First-principles data

Within HISS, Zn₃Si (Pmm2, orthorhombic) is found to have a volume per atom of 15.4 Å3/atom. In experiments on Ga0.8Al0.2As (alloy, F-43m), the band gap is 1.76 eV (film, low temperature, -400 mV bias, photocurrent onset). ordered Ga₀.₈Al₀.₂As (I4̄, tetragonal) was studied in HSE06, where its calculated min. direct gap equals 1.668 eV. Within GGA-PBEsol, HgIn₄Sb₄S (R3m, rhombohedral) is found to have a volume per atom of 32.9 Å3/atom. Within LDA, YNbO4 (P2/c) (remark: doubtful: it includes the strain energy of another functional's geometry) is found to have a formation enthalpy of -3.60 eV per atom. Within HSE06, Cs₂VI₃F (Immm, orthorhombic) ([010] axis strained by +3%, remaining dimensions unchanged) is found to have a lowest zone-center optical phonon frequency (negative if imaginary) of -41.86 1/cm. Zn₄SbPN₆ (Cm, monoclinic) was studied in mBJ, where its direction-averaged hole mass m_h (harmonic mean) equals 1.052 m0. HfTaNb₄N₆ (P6̄m2, hexagonal) was studied in r²SCAN, where its volume per atom equals 10.8 Å3/atom. Within SevenNet-0+D3(BJ) (machine-learned potential), AgZnInS3 (Cm) is found to have a volume per atom of 22.6 Å3/atom. Within PET-MAD-S 1.6 (machine-learned potential), KHgF (P4/nmm) is found to have an elastic stiffness constant C44 of 2.50 GPa, a ν_H of 0.346, a polycrystalline longitudinal sound velocity of 2.258 km/s, a transverse wave speed c_T in a polycrystalline solid of 1.096 km/s and a Debye temperature Θ_D from the average sound velocity of 126.8 K. Hg₄Cu (I4/mmm, tetragonal) was studied in GGA-PBEsol, where its formation enthalpy equals 0.09 eV per atom. La₂NbAsO₈ (I4̄m2, tetragonal) (ε_biax = -1% in the (100) plane) was studied in GGA-PBEsol, where its energy difference ΔE with respect to the unstrained lattice equals 2.727 meV/atom and its half-trace of the in-plane stress tensor (compression negative) equals -2.869 GPa. AgBa2TlI6 (R3) (on the lattice of KBa2TlI6) was studied in GGA-PBEsol, where its average high-frequency dielectric constant equals 3.865, its long-wavelength refractive index n_∞ averaged over polarisation directions equals 1.966 and its birefringence n_∥ − n_⊥ relative to the optic axis equals -0.033. Within MACE-MPA-0 (machine-learned potential), Co6Zn3Sn2Pb (Immm) is found to have a formation enthalpy of 0.08 eV per atom. TlCdFBr2 (P21/m) (+1% biaxial strain in the (001) plane) was studied in Hartree-Fock, where its calculated min. direct gap equals 10.25 eV. Ba₂CrSbO₆ (Fm3̄m, cubic) (ε_biax = +0.75% in the (111) plane) was studied in PBE0, where its calculated band-gap energy equals 3.48 eV. V₁₀AgAu (C2/m, monoclinic) was studied in HSE06, where its formation enthalpy equals 0.09 eV per atom. Within GGA-PBEsol, TiPdSi (P6₃mc, hexagonal) is found to have a density of electronic states g(E) within roughly 0.2 eV on either side of the Fermi level of 0.393 states/eV per atom, a G_VRH of 70.39 GPa, a polycrystalline Young's modulus (Hill) of 184.6 GPa, an elastic stiffness constant C11 of 297.1 GPa, an elastic stiffness constant C12 of 154.3 GPa and an elastic stiffness constant C13 of 107.9 GPa. Within GGA-PBEsol, Ca2Au2AsBi (P3m1) is found to have a K_0 of 64 GPa. Within PET-OMAD-S (machine-learned potential), ordered CdSnP₁.₅Sb₀.₅ (C2, monoclinic) is found to have a K_0 of 56 GPa. Pt₂Cu₃ (R3̄m, rhombohedral) (ε_biax = -2.4% in the (0001) plane) was studied in r²SCAN, where its lowest zone-center optical phonon frequency (negative if imaginary) equals 42.80 1/cm. ordered Cd₀.₄Zn₀.₆S₀.₂Te₀.₈ (R3m, rhombohedral) was studied in optB88-vdW, where its formation enthalpy equals -0.46 eV per atom. diamond cubic Sn (ε_biax = +1.5% in the (001) plane) was studied in GGA-PBEsol, where its density of electronic states g(E) within roughly 0.2 eV on either side of the Fermi level equals 0.083 states/eV per atom, its energy difference ΔE with respect to the unstrained lattice equals 2.714 meV/atom and its half-trace of the in-plane stress tensor (compression negative) equals 0.830 GPa. CoNiB (Fmmm) was studied in r²SCAN, where its unit-cell parameter a equals 4.183 Å, its lattice parameter b equals 6.941 Å, its c lattice constant equals 7.094 Å, its ρ_calc equals 8.283 g/cc, its mean nearest-neighbour distance equals 2.112 Å and its average distance d_avg from Ni to the 15 nearest atoms equals 2.450 Å. Pd2AgAs (Fm-3m) was studied in GAM, where its density of electronic states g(E) within roughly 0.2 eV on either side of the Fermi level equals 0.441 states/eV per atom, its mean Fermi speed equals 6.166 10⁵ m/s, its G_VRH equals 27.87 GPa, its polycrystalline Young's modulus (Hill) equals 76.63 GPa, its elastic stiffness constant C11 equals 121.8 GPa and its elastic stiffness constant C12 equals 92.21 GPa.